Computed values

We ran r²SCAN+D3(BJ)-ATM on the (100) surface of TiV5 in Cmmm (6.5 Å film) and found that its electronic DOS in a window of about ±0.2 eV centered on the Fermi energy is 1.591 states/eV per atom.
We ran HSEsol on ZnGa4Al5 in P2/m, No. 10 and found that its electronic DOS in a window of about ±0.2 eV centered on the Fermi energy is 0.370 states/eV per atom.
We ran r²SCAN+rVV10 on a 2D form of ZrSnSe4 in C2/m, No. 12 (1 layer) and found that its electronic DOS in a window of about ±0.2 eV centered on the Fermi energy is 0.145 states/eV per atom.
When the PtAg3(100) surface in I4/mmm, No. 139 (6.1 Å film) is calculated with HSE12s+SOC, the electronic DOS in a window of about ±0.2 eV centered on the Fermi energy is 0.268 states/eV per atom.